Task: estimate the r2SCAN+rVV10 result for LiIn₂PSe₂ [I4̄m2].
Answer: volume per atom 26 Å³ per atom

Task: estimate the DFT (r2SCAN) result for Ca2SiN2 [P42/mbc].
Answer: bulk elastic modulus 92 GPa

Q: What does DFT (r2SCAN) give for Mo2CoB2 [Immm]?
A: The net spin moment is 0.0 Bohr magnetons per atom.

Q: What does r2SCAN+rVV10 give for Pb2WO5 [C2/m]?
A: The volume per atom is 17 Å³ per atom.

Q: What does DFT (r2SCAN) give for BaPbTi₂O₆ [Amm2]?
A: The bulk elastic modulus is 89 GPa.

Q: What does DFT (r2SCAN) give for a neutral Ga vacancy in YPdGa [Pnma]?
A: The change in total cell magnetization due to one vacancy is 0.00 μB.

Q: What does r2SCAN, against HSE06's band edges give for manganese incorporated on the gallium sublattice (MnGa) in ordered Ga₀.₂₅Al₀.₇₅N [Pm]?
A: The depth of the donor charge transition level from the CBM is 3.07 eV, the acceptor ionization energy is 2.58 eV, the deepest defect energy level (above the VBM or below the CBM, whichever is closer) is 2.35 eV, the photon energy ħω_max at the maximum of the defect emission band is 1.95 eV and the classical capture barrier height in the configuration coordinate diagram is 1.51 eV.

Q: What does hybrid DFT (HSE06) give for melilite-type Ho₂Be₂SiO₇ (remark: 4f levels left out)?
A: The computed lowest direct bandgap is 6.92 eV.

Task: estimate the DFT (r2SCAN) result for In3AsSe3 [Pmm2].
Answer: formation energy -0.6 eV/atom

Task: estimate the DFT (r2SCAN) result for CaPt₄Ga₂ (111) [I4/mmm].
Answer: work function Φ 4.3 eV

Task: estimate the DFT (r2SCAN) result for Zr₂Cd [I4/mmm].
Answer: elongation of the Wulff shape 1, equilibrium crystal shape (ECS) flatness 1.13, percentage of total facet area from the dominant form in the equilibrium morphology 37.6 %, area-averaged γ of the equilibrium crystal shape (ECS) 1.56 J m⁻², ΔE_f (5 nm particle) 0.143 eV/atom and sphericity of the Wulff shape 0.96

Q: What does HSE06 with spin-orbit coupling where it matters, at 300 K give for copper silver sulfide (AgCuS) [Cmcm]?
A: The HSE06 hole DOS mass is 0.73 m0.

Q: What does hybrid DFT (HSE06) give for ThSnN [P4/nmm]?
A: The calculated density is 8.79 g/cm³ and the formation energy with respect to competing phases is -102 meV/atom.

Task: estimate the DFT (r2SCAN) result for Zn3SeS2 [Cc].
Answer: shear modulus of elasticity 34 GPa and Young modulus 88 GPa

Q: What does DFT (r2SCAN) give for Sr₈Ga₁₆S₃₁ [P1]?
A: The bulk elastic modulus is 42 GPa.

Task: estimate the hybrid DFT (HSE06) result for AgGa₂₄B₇N₃₂ [P1].
Answer: computed band-gap energy 0.6 eV

Q: What does DFT (r2SCAN) give for SrCuGe₃ (100) [I4mm]?
A: The work function Φ is 3.7 eV.

Q: What does DFT (r2SCAN) give for Zr₆C₅O (101̄) [C2/m]?
A: The work function Φ is 3.1 eV.

Task: estimate the r2SCAN for the defects, against the other code's G0W0 band edges result for β-gallia [C2/m].
Answer: n-type Fermi-level limit below the G₀W₀ conduction band edge -0.74 eV

Q: What does r2SCAN+rVV10 give for Y4In2N [I4/mmm]?
A: The volume per atom is 25 Å³ per atom.

Q: What does r2SCAN+rVV10 give for Ba₃Ti₂O₇ (001) [I4/mmm]?
A: The surface energy σ is 0.6 J m⁻².

Task: estimate the r2SCAN+rVV10 result for Bi₅S₈ (100) [F4̄3m].
Answer: surface energy σ 0.2 J m⁻²

Task: estimate the DFT (r2SCAN) result for La₃OsO₇ [Cmcm].
Answer: calculated density 7.43 g/cm³, formation energy with respect to competing phases -12 meV/atom and E_coh 6.61 eV/atom

Q: What does DFT-PBEsol give for PbTe₂ (111) [I4/mcm]?
A: The surface energy σ is 0.3 J m⁻².